| formula | case | theory | remark | result |
|---|---|---|---|---|
| bare Nb(110) | ordered monolayer of the thiol C4H10S (R-SH → RS* + ½ H2, R = butyl), 3.72 molecules per nm², 2 per cell | rev-vdW-DF2 | this kind of calculation missed its lab check; such changes were mostly too negative | change in work function on coating -1.91 eV |
| 2H-AlN | Hf substituting for Al next to Ti substituting for Al (Hf<sub>Al</sub>–Ti<sub>Al</sub>), charge +1, spin 1/2, about Cs symmetry, nucleus: N with 2 Al at 1.88 Å, 1 Hf at 2.01 Å and 1 Ti at 2.08 Å, 2.08 Å from the atom with the most spin | HSE06 | - | net p spin on the atom (in its PAW sphere) 0.003 electrons |
| dissociation of adsorbed SiH(CH<sub>3</sub>)<sub>3</sub> into adsorbed SiH(CH<sub>3</sub>)<sub>2</sub> and adsorbed CH<sub>3</sub> on Mo(110) bearing 2.3 acetylacetonate ligands per nm² | 1.75 nm² cell, acac: acetylacetonate | harmonic transition-state theory on optB88-vdW//rev-vdW-DF2 | the same calculation in rev-vdW-DF2 missed its lab check on clean surfaces' barriers; the layer has a lower arrangement that the search missed; only an estimate, as no saddle converged; may be too fast, as any rise to the separated fragments isn't counted; further bonds break past the saddle | log10 of the forward rate constant in s⁻¹ (200 °C) -3.3; log10 of the forward rate constant in s⁻¹ (300 °C) -0.9; log10 of the forward rate constant in s⁻¹ (400 °C) 0.8; log10 of the reaction probability per collision from the gas (300 °C, if the layer doesn't block it) -11.8 |
| HCO adsorbate on Al/Cu-terminated θ-phase CuAl<sub>2</sub>(101) | - | RPBE//rev-vdW-DF2 | the same calculation in rev-vdW-DF2 missed its lab check; the surface itself rearranges | formation energy (against CH4(g), H2O(g) and H2(g)) 2.36 eV |